| formula | symmetry | case | functional | remark | result |
|---|---|---|---|---|---|
| cubic iridium | Fm-3m | atomic N_ads on the (111) face, unreconstructed, with the B step (close-packed, with a triangular microfacet), on the vicinal (332) surface with terraces 12.5 Å wide, one N per 8.1 Å of step, with N in the terrace's middle, in an fcc hollow, bonded to 3 Ir of the terrace | GGA-PBEsol | not checked against measurements; on a coarse k-mesh; may be a saddle | E − E(most stable mid-terrace site) 0.16 eV |
| non-crystalline Ga-Zn oxide of metal composition Ga:Zn = 1:5 | - | O atom (neighbours Zn at 1.94 Å (which has 4 O), Zn at 1.95 Å (4 O), Zn at 2.00 Å (4 O), Zn at 2.16 Å (5 O)), defect-free, quenched sample 7, 1 eV broadening, energy scale calibrated to ZnO's measured peak | LAK with a full core hole on r2SCAN geometries | such values missed their lab check; a learned potential made the glass | X-ray absorption onset E_onset at the O K edge (0.25 Mb criterion) 531.97 eV; O K-edge XAS centroid (528–548 eV) 538.12 eV; E_peak (O K-edge XAS, peak 1 of 2) 534.5 eV; O K-edge XAS peak position (peak 2 of 2) 541.3 eV |
| surface reaction Si2H6_ads → SiH3SiH2_ads + H_ads on Mo(321) with 5.4 × 10¹⁴ cm⁻² of preadsorbed Si | - | 1.11 nm² cell | rev-vdW-DF2 | this method missed its lab check on clean surfaces' barriers | transition-state energy relative to the gas-phase reactant -2.82 eV |
| OH-terminated m-ZrO2(-111) (4.5 bridging OH nm⁻²) | - | surface Zr atom (bonded to 6 O, and to Cl of the adsorbate; 1.5 Å below the adsorbate-free surface's top heavy atom) beside reacted SOCl2 (split into OS (on O and Zr), HCl (with H from the slab, on Zr) and Cl (on Zr)), coverage 0.75 per nm² | r2SCAN ΔSCF on r2SCAN+rVV10 geometries | its lab check passed, but had no case like this; other products may be lower; less sure for a transition metal in a compound | XPS chemical shift of Zr 3d5/2 from the substrate component 0.15 eV; Zr 3d5/2 initial-state shift vs. the substrate line 0.09 eV; final-state contribution to the Zr 3d5/2 core-level shift relative to the substrate peak 0.06 eV |
| alpha-quartz silicon dioxide | P3_221 | Al replacing Si neighboring Sn replacing Si (Al(Si)–Sn(Si)), net spin 0 μB at charge -1 and 1 μB at charge -2 | HISS | the same atoms are lower as another defect; the pair isn't bound at some charges; such barriers missed their lab check, and real ones can be far lower | classical barrier for electron capture at charge state -1 (configuration-coordinate diagram) 0.26 eV; Marcus-theory energy barrier to electron capture, initial charge -1 0.18 eV |
| H_i in a-In-Si-O (In:Si = 5:1) | - | mean over sites | HSE06 + transition-state theory with r2SCAN prefactors | a learned potential made the glass; not checked against measurements; in r2SCAN it would probably ionise first at some sites | log10 rate constant (s⁻¹) at 100 °C for M–H → M′–H transfer over the lowest barrier, q = -1 2.6; log10 rate constant (s⁻¹) at 250 °C for M–H → M′–H transfer over the lowest barrier, q = -1 5.5; log10 rate constant (s⁻¹) at 400 °C for M–H → M′–H transfer over the lowest barrier, q = -1 7.2 |
| initially bare Al(111), then modified (added O: 3.6 per nm²) | - | recoil ejection of Al from the surface, kick along the outward normal to the Al atom, which has 6 Al-Al and 2 Al-O bonds to the surface and lies 0.61 Å below the highest atom, 0.83 nm² cell at 0 K | r2SCAN meta-GGA | this method missed its lab check on differences between elements' cohesive energies | energy to remove a neutral Al atom to infinity without relaxation 6.25 eV |
| Si(100)-(2×1) surface with all dimers doubly occupied by Cl (one per dimer atom) | - | one impact of a neutral 5 eV F atom, incident along the normal, on a line that passes 1.91 Å from Si 1.2 Å below the top and 0.14 Å from Si 2.5 Å below the top, slab at 0 K, depths below the host's highest atom, negative above it | r2SCAN molecular dynamics | the total energy wasn't well conserved; one trajectory, not a mean | projectile KE after 50.4 fs 7.29 eV; projectile KE after 57.8 fs 6.74 eV; projectile KE after 68.1 fs 0.78 eV; projectile KE after 137.7 fs 0.21 eV; projectile KE after 179.2 fs 0.03 eV; projectile KE after 262.7 fs 0.04 eV |
| Hf/N-terminated HfN(100) with adsorbed HfNF3 | - | - | r2SCAN+rVV10//rev-vdW-DF2 | the same calculation in rev-vdW-DF2 missed its lab check | formation energy relative to Hf(s), HF(g), NH3(g) and H2(g) -9.25 eV |
| bilayer of H-WSeTe (Se-W-Te from the bottom) with its upper layer shifted 5/12 of the cell's long diagonal from AbA AbA stacking | - | sites lettered from the bottom, anions in capitals, AbA BcB is at 1/3 | r2SCAN+rVV10 | not checked against measurements | energy relative to AbA BcB stacking 10.29 meV per unit cell; interlayer distance between facing atomic planes 3.476 angstrom; out-of-plane potential difference (top minus bottom, in vacuum) 1362.8 mV |
| am-Ga2O3 | - | Ga atom (neighbours O at 1.86, 1.86 and 1.87 Å; H at 1.56 Å; nearest metal Ga at 2.96 Å; 1.56 Å from the defect) at an O vacancy holding one H (charge +1; as H on metal; the missing O was bonded to 3 Ga; nearest metals Ga at 1.9 Å, Ga at 2.2 Å, Ga at 2.2 Å, Ga at 3.2 Å and Ga at 3.4 Å) | HSE06 on r2SCAN geometries | such values missed their lab check; a learned potential made the glass | C_Q (e²qQ/h) of ⁷¹Ga 33.8 MHz; EFG asymmetry parameter η 0.55 |
| fluorite-type cobalt disilicide | - | Y replacing Co (Y(Co)) | GGA-PBEsol | it may have changed its form; not checked against measurements | formation energy relative to the unstrained crystal at +2% biaxial strain in the (001) plane, most stable orientation -708 meV |
| aluminum nitride | - | Ge replacing Al neighboring Ge replacing Al (Ge(Al)–Ge(Al)), charge -1, spin 1/2, about Cs symmetry, nucleus: Ge with 4 N at 1.88 to 2.01 Å, part of the defect and with the most spin | HSE06 hybrid DFT | this charge is never the stable one; the isotropic part lacks core polarization | isotropic component of the germanium-73 hyperfine tensor -615 MHz; ⁷³Ge anisotropic hf coupling A_aniso (A∥ = A_iso + 2A_aniso) -9.03 MHz |
| non-crystalline Ga-Zn oxide of metal composition Ga:Zn = 1:2 | - | O atom (bonded to 2 Ga and 2 Zn; 2.57 Å from the defect) at an O vacancy holding one H (charge -1; as H on metal; the missing O was bonded to 1 Ga and 2 Zn; nearest metals Zn at 1.5 Å, Ga at 1.6 Å, Zn at 1.9 Å, Ga at 3.2 Å and Zn at 3.2 Å) | r2SCAN meta-GGA | not checked against measurements; a learned potential made the glass; metals trap two of the electrons, and in HSE06 such forms are almost never as stable as charge +1; without the cell's charged background, about 0.2 eV higher per unit of positive charge; with the core hole its sign may differ | initial-state O 1s binding energy relative to the average for oxygen in the defect-free film 0.56 eV; O 1s binding energy shift without final-state effects, relative to the same atom in the absence of the defect -0.26 eV |
| molybdenum(IV) sulfide | - | S primary knock-on atom (PKA), 2H polytype, bonded to 3 Mo, 150-atom cell at 0 K, at r2SCAN+rVV10's lattice, kicked along [-1 0.24 0.76 0.03], 38° from pointing at a bonded neighbour, on a line that passes 0.9 Å from the S atom 3.0 Å ahead, one trajectory after a recoil of 18.8 eV | r2SCAN molecular dynamics | - | PKA kinetic energy at t = 442.89 fs 0.07 eV |
| product complex of the gas-phase protolysis NiCp(NO) + HCl → NiCl(NO) + CpH | - | singlet | ωB97M-V//ωB97X-D3(BJ) | not checked against measurements; spin-contaminated | ΔH(298 K) relative to separated reactants -11.8 kJ/mol |